hexagonal LiZn3 intermetallic (P6_3/mmc)
functional: PET-OMat-S (machine-learned potential)
E_form: -0.2 eV per atom

trigonal Ti3Hf3Al2C4 (titanium hafnium aluminum carbide) (P-3m1)
functional: DFT-PBEsol
E_form: -0.8 eV per atom